Computed values

Formula; Space group; Method; Remark; Result
trigonal Tc2MnHgO8; P-3m1; HSE06 hybrid DFT; -; "calculated least direct gap 2.01 eV; calculated band gap with spin-orbit coupling 1.95 eV"
monoclinic C10H2N4O8Pb3; C2/c; r²SCAN+rVV10; -; electron effective mass 3.40 electron masses
BiMnIn2S6; P21/m; r²SCAN+rVV10; -; "hole density of states mass 4.4 m_e; effective density of valence states at 300 K 2.4e+20 per cm³; distance to the next valence band of its spin 0.02 eV"
monoclinic AgErBaS3; C2/m; r2SCAN meta-GGA; -; bulk modulus 62 GPa
Y2TiMnSi2; P-4m2; r2SCAN meta-GGA; -; "magnetisation 0.088 T; spin polarisation at Fermi level -69 %"
D022 Ga3Ta; -; r2SCAN meta-GGA; -; "unscreened plasma energy of free electrons 2.49 eV; lowest plasmon 16.03 eV; sunlight absorbed by an opaque piece 48 %; daylight through a 10 nm film 16 %; width of hyperbolic range 0.00 eV; mean interband ε2 from 800 to 2500 nm 11"
rhombohedral ordered Rb0.5K0.5GaCl4; R-3; r²SCAN+rVV10; -; formation energy -1.79 eV per atom
monoclinic GaPt5Ti6; C2/m; r2SCAN meta-GGA; -; sizes of spin moments (with spin-orbit coupling, Ti) 0.61 μB
La2IrZn; P21/m; r2SCAN meta-GGA; -; states at the Fermi level 0.84 per eV per atom
monoclinic Ir2La2Si2C; C2/m; r2SCAN meta-GGA; metallic, and in good metals electrons carry most of the heat; "bulk over shear modulus 1.82; longitudinal sound speed 4.57 km/s; transverse sound speed 2.57 km/s; mean sound speed 2.86 km/s; Debye temperature 318 K; minimum lattice thermal conductivity 0.75 W/(m K)"
hexagonal PtPdSc; P63/mmc; r2SCAN meta-GGA; -; "plasma frequency 4.73 eV; rms Fermi velocity 6.35 ×10⁵ m/s; resistivity times mean free path 14.3 ×10⁻¹⁶ Ω m²; lowest plasma frequency 4.67 eV; highest plasma frequency 4.83 eV; resistivity times mean free path along best axis 14.3 ×10⁻¹⁶ Ω m²"
orthorhombic Ir3MgB4; Cmcm; r2SCAN meta-GGA; -; resistivity times mean free path along worst axis 32.5 ×10⁻¹⁶ Ω m²
triclinic AuAsS4; P-1; r²SCAN+rVV10; -; "nearest neighbours (As–S) 2.17 Å; nearest neighbours (Au–S) 2.36 Å"
monoclinic PuTh2N5; C2/c; r²SCAN shifted to the HSE06 gap; -; "refractive index at 589 nm (perpendicular to the ab plane) 3.45; refractive index at 589 nm (along b) 3.81; refractive index at 589 nm (along a) 3.85"
rhombohedral InGd3O6; R-3; r²SCAN shifted to the HSE06 gap; -; "refractive index at 589 nm (across c) 1.99; refractive index at 589 nm (along c) 1.98"
orthorhombic RhY2B10; Pbam; r2SCAN meta-GGA; -; "absorption of a small sphere in water (400 to 700 nm) 13 μm²/μm³; absorption of a small sphere in water (700 to 1350 nm) 7.5 μm²/μm³"
orthorhombic Ga2MnY; Cmcm; r2SCAN meta-GGA; -; "electrons per atom (filled shells, Ga 4p) 2.4; band centre from the Fermi level (filled shells, Ga 4p) -2.75 eV"
orthorhombic Cu4Yb3Ge4; Immm; r2SCAN meta-GGA; -; "electrons per atom (filled shells, Yb 5d) 2.1; band centre from the Fermi level (filled shells, Yb 5d) -3.62 eV; electrons per atom (filled shells, Yb 4f) 13.6; band centre from the Fermi level (filled shells, Yb 4f) -0.75 eV; electrons per atom (filled shells, Cu 3d) 9.7; band centre from the Fermi level (filled shells, Cu 3d) -3.14 eV"
orthorhombic ordered Ba0.5Ca0.5Ga2; Immm; r2SCAN meta-GGA; -; "elastic constant (C44) 25.8 GPa; elastic constant (C55) 21.5 GPa; elastic constant (C66) 40.6 GPa"
ZnGa2Po4; P-42m; r²SCAN+rVV10; -; formation energy -0.23 eV per atom
tetragonal Sn2Cu; I4/mcm; r2SCAN meta-GGA; -; states at Fermi level with spin-orbit coupling 0.38 per eV per atom
La6GeP2S3; C2/m; r²SCAN+rVV10; -; "shear modulus 45.2 GPa; Young's modulus 114 GPa; Poisson ratio 0.26; density 5.44 g/cm³; hydrostatic bulk modulus 77.4 GPa; universal anisotropy index 1.1"
orthorhombic SrB2H8; Pbcn; r2SCAN meta-GGA; -; "electrons per atom (filled shells, B 2p) 2.9; band centre from the valence band top (filled shells, B 2p) -1.02 eV; electrons per atom (filled shells, H 1s) 1.0; band centre from the valence band top (filled shells, H 1s) -2.18 eV"
rhombohedral Mg3LaAs3; R-3; r²SCAN+rVV10 shifted to the HSE06 gap; -; "calculated onset above band gap 0.55 eV; onset of direct absorption at 10 per μm 2.36 eV; direct absorption at 589 nm 0.00 per μm; efficiency of an ideal solar cell 0.5 μm thick by direct absorption 13.4 %"
SrBiSbO6; P-31c; r2SCAN meta-GGA; -; "gap slope with pressure 35.5 meV/GPa; calculated gap slope with log volume -2.87 eV; calculated least direct gap slope with log volume -3.17 eV; hydrostatic bulk modulus 80.9 GPa"
orthorhombic Al2Zn9La3; Immm; r2SCAN meta-GGA; -; "interband ε2 (3 eV) 12; interband ε2 (5 eV) 7.1"
rhombohedral InZn2RhSc4; R-3m; r2SCAN meta-GGA; -; "field gradient Vzz (In) -4.58 ×10²¹ V/m²; field gradient's asymmetry (In) 0.00; quadrupole coupling size (In) 85.4 MHz; highest NQR line (In) 14.2 MHz"
monoclinic ZnCdKBr5; C2/c; r²SCAN+rVV10 shifted to the HSE06 gap; -; "refractive index at 589 nm (at 11° from a) 1.89; refractive index at 589 nm (along b) 1.90; refractive index at 589 nm (at 11° from c) 1.93"
monoclinic Cr7V3; C2/m; r2SCAN meta-GGA; -; "states at the Fermi level per eV per atom of its element (V 3d) 0.97; states at the Fermi level per eV per atom of its element (Cr 3d) 0.35"
tetragonal Ir5CoFe2; I4/mmm; r2SCAN meta-GGA; -; "mean Bader charge (Fe) 0.84 e; mean Bader charge (Co) 0.45 e; mean Bader charge (Ir) -0.42 e"
tetragonal In4AuSc5; P4/mmm; r2SCAN meta-GGA; -; states at Fermi level with spin-orbit coupling 0.65 per eV per atom
monoclinic InRbSe2; C2/c; r²SCAN+rVV10; -; "nearest neighbours (In–Se) 2.58 Å; nearest neighbours (Rb–Se) 3.40 Å"